DFT results

Q: What does r2SCAN+rVV10 give for La-doped tetragonal (P42/nmc) HfO₂ with La on 6.25% of cation sites and compensating vacancies on 1.56% of O sites (clamped to the polar phase's (001) plane at -3% biaxial strain, in its own lowest orientation, one quasi-random Hf30La2O63 cell) (remark: the tetragonal cell is distorted, and is tetragonal only on average)?
A: The mean Born effective charge of La is 4.26 e, the mean Born effective charge of Hf is 5.24 e and the mean Born effective charge of O is -2.63 e.

Q: What does r2SCAN+rVV10 give for polar orthorhombic (Pca21) ZrO2 with La on 6.25% of the cation sites and compensating vacancies on 1.56% of the O sites ((001) film at 0% biaxial strain, one quasi-random Zr30La2O63 cell)?
A: The mean Born effective charge of La is 4.32 e, the mean Born effective charge of Zr is 5.35 e and the mean Born effective charge of O is -2.68 e.

Task: estimate the r2SCAN+rVV10 result for (La, Ta) co-doped monoclinic HfO₂ (P21/c) with 6.25% La and 6.25% Ta on the cation sites (clamped to the polar phase's (001) plane at +2% biaxial strain, in its own lowest orientation, one quasi-random Hf28La2Ta2O64 cell).
Answer: mean Born effective charge of La 4.31 e, mean Born effective charge of Hf 5.17 e, mean Born effective charge of Ta 6.23 e and mean Born effective charge of O -2.59 e

Q: What does r2SCAN+rVV10 give for the P21/c monoclinic phase of Hf₀.₅Zr₀.₅O₂ with La dopants at 6.25% of cation sites and charge-neutralizing O vacancies at 1.56% of sites (clamped to the polar phase's (111) plane at 0% biaxial strain, in its own lowest orientation, one quasi-random Hf15Zr15La2O63 cell) (remark: the monoclinic phase is strongly distorted)?
A: The mean Born effective charge of La is 4.34 e, the mean Born effective charge of Hf is 5.19 e, the mean Born effective charge of Zr is 5.25 e and the mean Born effective charge of O is -2.62 e.